Calculated properties

Hg3CdSe2Te2 (Cmm2) by LDA → lowest q = 0 optical phonon frequency ν_opt (minus sign if imaginary) 20.45 cm^-1
Al4CuIr2 (R-3m), shear strain of +2.25% between the [1-100] and [11-20] directions by vdW-DF-C09 → DOS within ~0.2 eV of EF 0.263 states/eV per atom, E_strained − E_unstrained 1.836 meV/atom, stress in shear 1.764 GPa
AuNi4Sc (F-43m), +3.6% [111] uniaxial strain by HSE06 → cell volume per atom 13.1 Å³ per atom
Au3Pd (Fmmm) by r2SCAN → computed energy gap 0.00 eV
Ni2CuMo (Pmm2) by mTASK → DOS within ~0.2 eV of EF 0.914 states/eV per atom, Fermi-surface average of vF 3.093 10⁵ m/s
C54 Al2Ru, biaxial ε∥ = -2%, (001) plane by PBEsol → E_strained − E_unstrained 13.72 meV/atom, average in-plane stress (σxx + σyy)/2 (tensile > 0) -8.372 GPa
AuKC2 (P4/mmm) by HSE06 → formation enthalpy 0.15 eV per atom
InWO4 (Cmmm), +3% equibiaxial strain in (001), other strain components zero by HSE06 (remark: doubtful: the k-mesh, or the interpolation on it, may be too coarse) → DOS within ~0.2 eV of EF 0.094 states/eV per atom